According to PET-OMat-S (machine-learned potential), RhCo4 [I4/m] has an incompressibility of 142 GPa.
At the PET-OMat-S (machine-learned potential) level, Ti$_5$Cu$_3$Ga$_2$ [P3m1] shows a stiffness matrix element C44 of 38.58 GPa, a polycrystalline Poisson's ratio ν (Hill average) of 0.408, a longitudinal sound velocity v$_l$ (polycrystalline) of 4.393 km s⁻¹, an aggregate shear-wave velocity V$_S$ of 1.732 km s⁻¹ and an elastic-constant Debye temperature T$_D$ of 234.3 K.
At the DFT-PBEsol level, GeSiO$_4$ [P-42$_1$m] ((100)-plane biaxial strain: +1.6%) shows a lowest optical-branch frequency at the BZ center (negative for an imaginary mode) of 197.0 cm^-1, a one-third of the trace of the high-frequency dielectric tensor of 3.978 and a mean long-wavelength refractive index of 1.994.
At the DFT (LDA) level, Ba$_3$Al$_2$O$_6$ [I4/mmm] (remark: doubtful: it includes the strain energy of another functional's geometry) shows an E$_{form}$ of -3.3 eV per atom. Experimentally, Ba3Al2O6 (Pa-3) has a formation enthalpy of -845.58 kcal/mol (298 K).